Simulation summary

## Si(100)-(2×1):NH2,H (one pair per dimer, NH2 confined to one side of the dimer row), MoOCl4 adsorbed, cell footprint 1.18 nm²
r²SCAN+rVV10 results
remark: an electron probably moves on adsorption
shortest Mo–N distance between the molecule and the surface (Mo in the molecule, N in the surface): 2.46 angstrom
shortest Cl–H distance between the molecule and the surface (Cl in the molecule, H in the surface): 2.46 angstrom
largest Mo-Cl bond stretch on adsorption: 5 %